Simulation summary

We ran PBE+D3(BJ) on Mg2SnSiN4 (I-4) and found that its directionally averaged hole effective mass (harmonic mean) is 1.087 m_e.